Computed values

* PbU2O4Br4 (C2/m): r2SCAN+rVV10 theoretical density 6.42 g/cc, formation energy with respect to competing phases 19 meV/atom, cohesive energy E_c 5.36 eV per atom
* KSi2BO6 (R3): DFT (r2SCAN) theoretical density 2.63 g/cc, formation energy with respect to competing phases 63 meV/atom, cohesive energy E_c 6.13 eV per atom
* KMn2S2 (I4/mmm): DFT-PBE theoretical density 3.56 g/cc, formation energy with respect to competing phases 84 meV/atom, cohesive energy E_c 3.73 eV per atom, electronic DOS g(E_F) 0.12 per eV per atom
* Li3AuS2 (P42/mcm): DFT (r2SCAN) theoretical density 4.47 g/cc, formation energy with respect to competing phases 19 meV/atom, cohesive energy E_c 3.50 eV per atom